We ran r2SCAN, against HSE06's band edges on interstitial S in La3Ga5O12 (Ia-3d) and found that its defect's donor level, below the conduction-band bottom is 2.43 eV, its defect's acceptor level, above the valence-band top is 3.58 eV and its defect's deepest level, from the nearer band edge is 2.34 eV.
When substitutional Cu on the Ge site in high-temperature germanium disulfide is calculated with r2SCAN+rVV10, against HSE06's band edges, the defect's donor level, below the conduction-band bottom is 2.76 eV, the defect's acceptor level, above the valence-band top is 1.76 eV and the defect's deepest level, from the nearer band edge is 1.71 eV.
When interstitial Ti in Ga2Ti6O (Fm-3m) is calculated with a hydrogen-like model (on r2SCAN's band mass) (remark: a hydrogen-like estimate), the defect's donor level, below the conduction-band bottom is 0.00 eV and the defect's deepest level, from the nearer band edge is 0.00 eV.
When Ni at an interstitial site in Al2Ge2O7 (C2/c) is calculated with r2SCAN, against HSE06's band edges, the defect's donor level, below the conduction-band bottom is 1.25 eV and the defect's deepest level, from the nearer band edge is 1.95 eV.
When interstitial Cu in MgCdZn2Se4 (I-42m) is calculated with a hydrogen-like model (on r2SCAN+rVV10's band mass) (remark: a hydrogen-like estimate), the defect's donor level, below the conduction-band bottom is 0.03 eV and the defect's deepest level, from the nearer band edge is 0.03 eV.
When Ni at an interstitial site in Sr2SnO4 (strontium orthostannate) (Cmce) is calculated with r2SCAN, against HSE06's band edges, the defect's donor level, below the conduction-band bottom is 1.08 eV and the defect's deepest level, from the nearer band edge is 2.17 eV.
We ran a hydrogen-like model (on r2SCAN's band mass) on Cu at an interstitial site in SnIn2O5 (Pnma) (remark: a hydrogen-like estimate) and found that its defect's donor level, below the conduction-band bottom is 0.01 eV.
When interstitial O in Ca2Ge7O16 (P-4b2) is calculated with r2SCAN, against HSE06's band edges, the defect's donor level, below the conduction-band bottom is 3.37 eV, the defect's acceptor level, above the valence-band top is 2.90 eV and the defect's deepest level, from the nearer band edge is 2.16 eV.
When Ni on Al's site in ScAl3N4 (Cm) is calculated with r2SCAN, against HSE06's band edges, the defect's donor level, below the conduction-band bottom is 4.00 eV, the defect's acceptor level, above the valence-band top is 2.38 eV, the defect's deepest level, from the nearer band edge is 2.38 eV, the peak of the defect's emission is 2.09 eV and the defect's classical barrier to capture is 1.97 eV.
We ran r2SCAN, against HSE06's band edges on Cu at an interstitial site in lanthanum hafnate pyrochlore and found that its defect's donor level, below the conduction-band bottom is 1.42 eV, its defect's acceptor level, above the valence-band top is 4.57 eV and its defect's deepest level, from the nearer band edge is 1.81 eV.
When Cl at an interstitial site in M-yttrium tantalate (C2/c) is calculated with r2SCAN, against HSE06's band edges, the defect's donor level, below the conduction-band bottom is 3.60 eV, the defect's acceptor level, above the valence-band top is 2.12 eV and the defect's deepest level, from the nearer band edge is 2.12 eV.
When interstitial Mn in Ir3Si5 (P21/c) is calculated with r2SCAN, against HSE06's band edges, the defect's donor level, below the conduction-band bottom is 0.48 eV, the defect's acceptor level, above the valence-band top is 1.02 eV and the defect's deepest level, from the nearer band edge is 0.70 eV.
When Zn at an interstitial site in Ca2SrO3 (P-3m1) is calculated with r2SCAN, against HSE06's band edges, the defect's donor level, below the conduction-band bottom is 0.53 eV and the defect's deepest level, from the nearer band edge is 0.53 eV.
When substitutional As on the S site in alpha-mercury sulfide is calculated with r2SCAN+rVV10, against HSE06's band edges, the defect's donor level, below the conduction-band bottom is 1.47 eV, the defect's acceptor level, above the valence-band top is 0.94 eV, the defect's deepest level, from the nearer band edge is 0.94 eV, the peak of the defect's emission is 0.92 eV and the defect's classical barrier to capture is 0.61 eV.
We ran r2SCAN, against HSE06's band edges on substitutional In on the Zn site in Zn2MgSe3 (Cc) and found that its defect's donor level, below the conduction-band bottom is 0.40 eV and its defect's deepest level, from the nearer band edge is 0.40 eV.
We ran r2SCAN, against HSE06's band edges on interstitial Cl in GeSiO4 (P3121) and found that its defect's donor level, below the conduction-band bottom is 3.73 eV, its defect's deepest level, from the nearer band edge is 2.84 eV and its defect's acceptor level, above the valence-band top is 2.84 eV.
We ran r2SCAN, against HSE06's band edges on Sb on W's site in WO3 (Pbcm) and found that its defect's donor level, below the conduction-band bottom is 2.03 eV, its defect's acceptor level, above the valence-band top is 0.87 eV, its defect's deepest level, from the nearer band edge is 0.87 eV, its peak of the defect's emission is 0.95 eV and its defect's classical barrier to capture is 0.20 eV.
When substitutional Tl on the Cd site in Cd3Mg2TeS4 (I-4m2) is calculated with r2SCAN+rVV10, against HSE06's band edges, the defect's donor level, below the conduction-band bottom is 0.94 eV and the defect's deepest level, from the nearer band edge is 0.83 eV.
When interstitial P in In8SbAs7 (F-43m) is calculated with a hydrogen-like model (on r2SCAN+rVV10's band mass) (remark: a hydrogen-like estimate), the defect's donor level, below the conduction-band bottom is 0.00 eV and the defect's deepest level, from the nearer band edge is 0.00 eV.
When Ga on Zn's site in MgZn3O4 (Cm) is calculated with a hydrogen-like model (on r2SCAN's band mass) (remark: a hydrogen-like estimate), the defect's donor level, below the conduction-band bottom is 0.05 eV and the defect's deepest level, from the nearer band edge is 0.05 eV.
When substitutional Mn on the Si site in BaSiO3 (barium metasilicate) (P212121) is calculated with r2SCAN, against HSE06's band edges, the defect's donor level, below the conduction-band bottom is 3.92 eV, the defect's acceptor level, above the valence-band top is 3.32 eV and the defect's deepest level, from the nearer band edge is 3.06 eV.
We ran r2SCAN, against HSE06's band edges on Cu on B's site in BN (F-43m) and found that its defect's donor level, below the conduction-band bottom is 4.63 eV, its defect's acceptor level, above the valence-band top is 2.33 eV, its defect's deepest level, from the nearer band edge is 2.33 eV, its peak of the defect's emission is 3.04 eV and its defect's classical barrier to capture is 5.51 eV.
When substitutional Pb on the Bi site in MoBi2O6 (Pca21) is calculated with r2SCAN, against HSE06's band edges, the defect's donor level, below the conduction-band bottom is 2.12 eV, the defect's deepest level, from the nearer band edge is 1.08 eV and the dopant acceptor level above the valence-band top is 1.08 eV.
We ran a hydrogen-like model (on r2SCAN's band mass) on interstitial Cu in Ga4SnO8 (C2/m) (remark: a hydrogen-like estimate) and found that its defect's donor level, below the conduction-band bottom is 0.04 eV.
We ran r2SCAN+rVV10, against HSE06's band edges on Fe at an interstitial site in Ge2As2Se5 (P-3m1) and found that its defect's donor level, below the conduction-band bottom is 0.33 eV, its defect's acceptor level, above the valence-band top is 0.41 eV and its defect's deepest level, from the nearer band edge is 0.33 eV.
We ran r2SCAN, against HSE06's band edges on interstitial C in Ba2Y2O5 (C2/m) and found that its defect's donor level, below the conduction-band bottom is 1.18 eV and its defect's deepest level, from the nearer band edge is 1.99 eV.
We ran r2SCAN, against HSE06's band edges on substitutional Sn on the Bi site in Aurivillius-phase strontium bismuth tantalate (Cmc21) and found that its defect's donor level, below the conduction-band bottom is 1.33 eV, its defect's acceptor level, above the valence-band top is 2.42 eV and its defect's deepest level, from the nearer band edge is 1.33 eV.
We ran a hydrogen-like model (on r2SCAN+rVV10's band mass) on Cu at an interstitial site in beta-tin monosulfide (Cmcm) (remark: a hydrogen-like estimate) and found that its defect's donor level, below the conduction-band bottom is 0.00 eV and its defect's deepest level, from the nearer band edge is 0.00 eV.
When substitutional Nb on the P site in MgP2 (Pna21) is calculated with r2SCAN, against HSE06's band edges, the defect's donor level, below the conduction-band bottom is 1.40 eV, the defect's acceptor level, above the valence-band top is 0.65 eV, the defect's deepest level, from the nearer band edge is 0.65 eV, the peak of the defect's emission is 0.99 eV and the defect's classical barrier to capture is 0.87 eV.
We ran r2SCAN, against HSE06's band edges on substitutional Zr on the vanadium site in Wadsley–Roth VNb9O25 and found that its defect's donor level, below the conduction-band bottom is 2.05 eV, its defect's acceptor level, above the valence-band top is 1.46 eV and its defect's deepest level, from the nearer band edge is 1.46 eV.
When substitutional Sb on the S site in AgBS2 (I-42d) is calculated with r2SCAN, against HSE06's band edges, the defect's donor level, below the conduction-band bottom is 2.29 eV, the defect's acceptor level, above the valence-band top is 1.62 eV and the defect's deepest level, from the nearer band edge is 1.39 eV.
When N at an interstitial site in ordered Hg0.5Cd0.5Te (P-4m2) is calculated with r2SCAN+rVV10, against HSE06's band edges, the defect's donor level, below the conduction-band bottom is 0.27 eV and the defect's deepest level, from the nearer band edge is 0.27 eV.